DFT results

- dipolar dissociation (DD) channel e⁻ + C2HF5 → F⁻ + [CHF2CF2]⁺ + e⁻ (gas phase), parent molecule: pentafluoroethane: CCSD(T)//ωB97X-D3(BJ) (remark: not checked against measurements) thermochemical threshold energy at 0 K 10.95 eV
- Si–O scission by OH⁻(aq) at the Si(OH)2-O linkage of the ring cluster Si(OH)2O(SiH2O) representing strained SiO2, associative attack at 1 molar etchant, with 3 more water molecules included explicitly: ωB97M-V/SMD//B3LYP-D4 (remark: this method missed its lab check) Gibbs energy of the reactant complex relative to the separated reactants (25 °C) -30.4 kJ/mol, Gibbs energy of the first intermediate relative to the separated reactants (adduct, 25 °C) 4.5 kJ/mol, Gibbs energy of the second transition state relative to the separated reactants (H transfer, 25 °C) 10.4 kJ/mol, Gibbs energy of the second intermediate relative to the separated reactants (adduct, 25 °C) 9.7 kJ/mol, Gibbs energy of the third intermediate relative to the separated reactants (adduct, 25 °C) -55.4 kJ/mol, Gibbs energy of the fourth transition state relative to the separated reactants (Si-O breaks, 25 °C) -52.4 kJ/mol
- α-quartz silica [#154], V_O–F_O pair, lowest-energy structure taken separately for each charge: r2SCAN (remark: not checked against measurements) transition level above valence band (+1/0) 4.08 eV, pressure coefficient of the transition level's height above the valence band (+1/0) 87 meV/GPa, pressure coefficient of the transition level's depth below the conduction band (+1/0) 6 meV/GPa
- amorphous phase of InGaZnO4 (3 K/ps quench), Zn atom (bonded to 4 O; 3.88 Å from the defect) at an O vacancy holding two H (charge 0; as two H on metals; the missing O was bonded to 3 Ga; nearest metals Ga at 1.6 Å, Ga at 2.1 Å, Ga at 2.8 Å, Ga at 2.9 Å and Zn at 3.3 Å): r2SCAN (remark: such values missed their lab check; a learned potential made the glass; includes a lasting rearrangement of the glass) quadrupole coupling C_Q of ⁶⁷Zn -22.3 MHz, field-gradient asymmetry η 0.27